{"compound": "β-Si3N4(0001) with 6.0 NH2 and 6.0 NH per nm²", "system": "band of the symmetric N-H stretch of hydrogen-bonded NH2 bonded to Si (the lower in wavenumber of 2 such; 2 modes per cell) at the reacting site after the step N-MoF5* + N2H4 → N-MoF4(NHNH2)* + HF (earlier: MoF6 binds at N-H and loses F as HF; one surface proton had also moved), 1.5 nm² cell", "method": "r²SCAN+rVV10", "remark": "the product may have lower forms", "mean length of the stretching bonds [Å]": 1.015, "Cartesian force constant between the bond's two atoms (along the bond) [eV/Å²]": 40.5, "hydrogen-bond length from H to F or N [Å]": 2.13}
{"compound": "clean Si(111)-2×2 with adatoms", "system": "band of the antisymmetric Si-H stretch of SiH2 bonded to C and Si (one mode per cell) at the reacting site after the step SiH3CH3(g) → SiH2CH3* + H* (at an adatom and the nearest rest atom (bare Si and bare Si)), slab model with a cell area of 1.5 nm²", "method": "rev-vdW-DF2", "remark": "the product may have lower forms", "mean length of the stretching bonds [Å]": 1.502}
{"compound": "hydroxylated monoclinic HfO2(-111) slab carrying 2.3 bridging and 2.3 terminal OH groups per square nanometer", "system": "band of the O-H stretch of weakly hydrogen-bonded OH bonded to Hf (one mode per cell) at the reacting site before the step (O)2HfCl2* + H2O → (O)2HfCl(OH)* + HCl (earlier: HfCl4 binds at O-H and loses Cl as HCl, then the grafted group loses Cl as HCl to another O-H), slab model with a cell area of 1.3 nm²", "method": "r²SCAN+rVV10", "mean length of the stretching bonds [Å]": 0.965, "Cartesian force constant between the bond's two atoms (along the bond) [eV/Å²]": 48.0, "hydrogen-bond length from H to Cl [Å]": 2.53}
{"compound": "α-cristobalite SiO2(101) with a single-silanol density of 4.9 nm⁻²", "system": "band of the O-H stretch of hydrogen-bonded OH bonded to Hf and Si (one mode per cell) at the reacting site after the step O-H* + HfBr4 → O-HfBr3* + HBr, slab model with a cell area of 1.6 nm²", "method": "rev-vdW-DF2", "remark": "the product may have lower forms", "mean length of the stretching bonds [Å]": 0.991}